Calculated properties

Formula & Symmetry & System & Theory & Result \\
\hline
MgCd2MoO6 & R3 & - & r2SCAN with independent particles and HSE06's gap & high-frequency dielectric constant ε$_∞$ in the independent-particle approximation 5.42; Abbe's number 11.7; spread of the absorption onset energy E$_{onset}$ between polarisations 0.09 eV; theoretical maximum solar cell efficiency for a film 500 nm thick 1.5 %; α(589 nm) 0.00 per μm \\
CsBrF & I4/mmm, tetragonal & gap: HSE06, wavelength: 589, thickness: 500 & r2SCAN with independent particles and HSE06's gap & high-frequency dielectric constant ε$_∞$ in the independent-particle approximation 3.05 \\